Simulation summary

compound	symmetry	case	method	result
orthorhombic Ce2O2Cl5	Cmmm, no. 65	(010) biaxial strain, ε = -2.25%	HSE06	theoretical E_gap 0.00 eV
trigonal K2CaMnV2O8	P-3m1, no. 164	-	r2SCAN	me* 2.18 mₑ
hexagonal Ba2PtCuSb2	P-6m2, no. 187	(0001) biaxial strain, ε = +3%	MACE-MPA-0 (machine-learned potential)	E_strained − E_unstrained 20.35 meV atom⁻¹; avg. in-plane stress (+ = tension) 3.407 GPa
Ni5AgCu4Bi2	Cm	-	SOGGA	theoretical E_gap 0.00 eV